Within r²SCAN, decohesion at a (111) layer of interstitial hydrogen atoms in Cu in Fm-3m, No. 225 (hydrogen sheet concentration 36.17/nm², equivalent to 2 in each primitive planar cell, neutral supercell, split at an interlayer distance of 2.06 Å) (remark: the guests by themselves already part the crystal) is found to have an unrelaxed separation energy at an opening displacement of 0.25 Å of -0.008 J/m^2, an unrelaxed separation energy at an opening displacement of 0.45 Å of 0.003 J/m^2, an unrelaxed separation energy at an opening displacement of 0.65 Å of 0.020 J/m^2, an unrelaxed separation energy at an opening displacement of 0.9 Å of 0.040 J/m^2, an unrelaxed separation energy at an opening displacement of 1.4 Å of 0.074 J/m^2 and an unrelaxed separation energy at an opening displacement of 2.2 Å of 0.097 J/m^2.